Simulation summary

At the optB88-vdW level, CsLi3F4 (Pm-3m) (remark: doubtful: the cell and its end members may not have kept one structure) shows an energy of mixing from LiF and CsF in the Fm-3m structure of 631.6 meV/atom.